r²SCAN+rVV10 with HSE06 band edges + a hydrogenic model with r²SCAN's band mass predicts that a Si_Sb center in AlGaSb2 (P-4m2) (an ordered alloy) (remark: spin-orbit coupling matters here, and is left out; this method missed its lab check) has a transition level above valence band (0/-1) of 0.02 eV and a transition level below conduction band (0/-1) of 1.07 eV.
optB88-vdW on rev-vdW-DF2 geometries gives an ordered monolayer of the alcohol C10H5F17O (R-OH → RO* + H*, R = 1H,1H,2H,2H-perfluorodecyl, H* on a surface anion) on bare rutile GeO2(110) (2.24 molecules per nm², 2 per cell) (remark: this kind of calculation missed its lab check; sensitive to the slab's thickness; such changes were mostly too negative) a change in work function on coating (the step in the vacuum level, with no band bending) of -0.68 eV.
hybrid DFT (HSE06) gives the Si_Hf-Sr_Hf associate in m-hafnium oxide (in its lowest form at each charge) (remark: not checked against measurements) a change in formation energy at a hydrostatic volume change of -1.5% (charge -2, Fermi level at the valence band top) of 267 meV, a change in formation energy at a hydrostatic volume change of +1.5% (charge -2, Fermi level at the valence band top) of -247 meV, a change in formation energy at -2% biaxial strain in the (001) plane (charge -2, Fermi level at the valence band top) of 424 meV, a change in formation energy at +2% biaxial strain in the (001) plane (charge -2, Fermi level at the valence band top) of -482 meV, a change in formation energy at -1% strain under uniaxial stress along [100] (charge -2, Fermi level at the valence band top) of 208 meV and a change in formation energy at +1% strain under uniaxial stress along [100] (charge -2, Fermi level at the valence band top) of -218 meV.
r²SCAN+rVV10 gives ferroelectric Pca21-phase Hf0.5Zr0.5O2 with uncompensated V_O (1.56% of O sites) ((001) film at +2% biaxial strain, one quasi-random Hf16Zr16O63 cell, uniform polarization reversal with oxygen crossing the cation planes, through Pbcm) (remark: this method missed its lab check; real films switch at far lower fields) an intrinsic coercive field from the path's steepest slope (forward) of 14.0 MV/cm and an intrinsic coercive field from the path's steepest slope (backward) of 14.0 MV/cm.
optB86b-vdW on r²SCAN geometries predicts that vacancy-mediated migration of manganese in ditungsten carbide (W2C) (P-31m) (on W's site, paired with a vacancy of W) has a magnetic moment of Mn (at the transition state) of 1.85 μB.
r²SCAN+rVV10 gives the ligand transfer O* + BF3 → O-BF2* + F*, which hands F to a top Zn atom (originally bonded to 3 O) on clean (10-10) facet of wurtzite-structure ZnO (1.34 nm² cell) a zero-point correction to the activation barrier (from the adsorbed state) of -0.03 eV.
harmonic transition-state theory on optB88-vdW//rev-vdW-DF2 gives the reaction Al(C2H5)Cl* → AlCl* + C2H5* on Al-terminated Ni2Al3(10-11) (remark: the same calculation in rev-vdW-DF2 missed its lab check on barriers; the barrier may be too low, as DFT didn't follow the whole path) a log10 of the forward rate constant in s⁻¹ (200 °C) of 8.5, a log10 of the forward rate constant in s⁻¹ (300 °C) of 9.2, a log10 of the forward rate constant in s⁻¹ (400 °C) of 9.6 and a log10 of the backward rate constant in s⁻¹ (300 °C, per site at unit coverages) of 5.1.
ωB97M-V/SMD//B3LYP-D4 predicts that the third transition state of the Si-O bond rupture mechanism in the wet etching of SiO2 by aqueous H2F3⁻ (cluster model Si(OSiH3)(OH)F-OSiH3) (3 further explicit waters, etchant at 1 mol/L, associative path; at this point: Si-O breaks) has a Si-O Wiberg bond order (bond to the leaving group) of 0.21, an intrinsic atomic orbital charge on the central Si of 2.00 e and an intrinsic atomic orbital charge on the leaving O of -0.88 e.